Calculated properties

ωB97X-D3(BJ) run on the gas-phase protolysis Ti(N(CH3)2)4 + (CH3)2NNH2 → Ti(CH3N(CH3)NH)(N(CH3)2)3 + HN(CH3)2 finished: Ti-N distance (reacting bond in the first reactant) = 1.90 Å, Ti-N Mayer bond order (reacting bond in the first reactant) = 0.96, Hirshfeld charge on the Ti in the first reactant = 0.51 e, H-N distance (reacting bond in the second reactant) = 1.01 Å, H-N Mayer bond order (reacting bond in the second reactant) = 0.99